Simulation summary

clean monoclinic HfO$_{2}$(001) slab, surface Hf atom (bonded to 6 O, and to F of the adsorbate; 1.1 Å below the adsorbate-free surface's top heavy atom) beside intact adsorbed SiF4, surface concentration Γ = 0.95 nm⁻²
functional: PBEsol ΔSCF on r2SCAN+rVV10 geometries
remark: its lab check passed, but had no case like this; the surface is metastable, as it has a lower form; at best metastable, as a reacted form is lower; a bond of the surface opens; less sure for a transition metal in a compound
Hf 4f7/2 binding energy shift relative to the substrate peak: 0.29 eV